DFT results

- Tc3Mo3NaTe3Se5 [R3]: r2SCAN+rVV10 mass density 6.88 g/cm³, energy relative to the most stable decomposition products -9 meV atom⁻¹, cohesive energy of the solid 4.61 eV per atom
- Nb3LaO6 [P6_322], no spin: r2SCAN meta-GGA mass density 6.26 g/cm³, cohesive energy of the solid 7.00 eV per atom
- half-Heusler MgLiSb: r2SCAN+rVV10 mass density 3.52 g/cm³, energy relative to the most stable decomposition products -87 meV atom⁻¹, cohesive energy of the solid 2.76 eV per atom
- Bi2Y5O6F9 [Cmc2_1]: r2SCAN meta-GGA mass density 6.04 g/cm³, energy relative to the most stable decomposition products 11 meV atom⁻¹, cohesive energy of the solid 5.90 eV per atom
- Heusler ScPd2Sn [Fm-3m]: r2SCAN+rVV10 mass density 9.05 g/cm³, cohesive energy of the solid 5.05 eV per atom, electronic density of states at the Fermi level N(EF) 0.417 per eV per atom
- W2Ta [I4/mmm]: r2SCAN meta-GGA mass density 18.43 g/cm³, energy relative to the most stable decomposition products -8 meV atom⁻¹, cohesive energy of the solid 8.08 eV per atom, electronic density of states at the Fermi level N(EF) 0.38 per eV per atom
- Al2Si4O12 [P-1]: r2SCAN+rVV10 mass density 2.77 g/cm³, energy relative to the most stable decomposition products 82 meV atom⁻¹, cohesive energy of the solid 6.29 eV per atom
- CrF2 [Pbca]: r2SCAN+U mass density 4.04 g/cm³, energy relative to the most stable decomposition products 14 meV atom⁻¹; vs experimental value: CrF2 (monoclinic, P21/c): density 3.79 g/cm³
- TiBa2O4 [Fmm2]: r2SCAN meta-GGA mass density 5.96 g/cm³, energy relative to the most stable decomposition products 15 meV atom⁻¹, cohesive energy of the solid 6.15 eV per atom; vs experimental value: TiBa2O4 (P21/c): density 5.3 g/cm³ (pycnometric)
- 1T-TaSe2: vdW-DF-cx mass density 8.83 g/cm³, energy relative to the most stable decomposition products 21 meV atom⁻¹, electronic density of states at the Fermi level N(EF) 0.49 per eV per atom; vs experimental value: density 8.569 g/cm³ (1T)
- CsMo3O8 [P-3m1]: r2SCAN+U mass density 3.83 g/cm³, energy relative to the most stable decomposition products -1 meV atom⁻¹
- Sn2Ac2O7 [Fd-3m]: r2SCAN meta-GGA mass density 8.18 g/cm³, energy relative to the most stable decomposition products -105 meV atom⁻¹, cohesive energy of the solid 5.80 eV per atom
- CoAsTe [P2_13]: r2SCAN meta-GGA mass density 8.08 g/cm³, energy relative to the most stable decomposition products 33 meV atom⁻¹, cohesive energy of the solid 3.48 eV per atom
- Ga6GeAs4Se5 [C2]: r2SCAN+rVV10 mass density 5.10 g/cm³, cohesive energy of the solid 3.48 eV per atom
- ordered Ge0.625Si0.375S2 [P1]: optB86b-vdW mass density 2.77 g/cm³, energy relative to the most stable decomposition products 23 meV atom⁻¹
- InKSe2 [Pbca]: r2SCAN meta-GGA mass density 3.96 g/cm³, energy relative to the most stable decomposition products 32 meV atom⁻¹, cohesive energy of the solid 3.16 eV per atom